We ran HSE06 (relaxed in HSE06) on one added water molecule (whole or as two hydroxyls) in amorphous In-Ga-Zn oxide (In:Ga:Zn = 2:1:1) (at a site beside a void where it rests at charge 0 as two hydroxyls, with O bonded to Zn at 1.97 Å, Zn at 2.04 Å, Ga at 2.08 Å, and O bonded to Zn at 2.01 Å, In at 2.23 Å, In at 2.35 Å, Fermi level at the conduction band minimum, against water vapour) (remark: a learned potential made the glass; not checked against measurements, and a related check on crystals missed; without dispersion; one site in one model; includes a lasting rearrangement of the glass) and found that its energy required to form the defect in charge state 0 is -0.71 eV.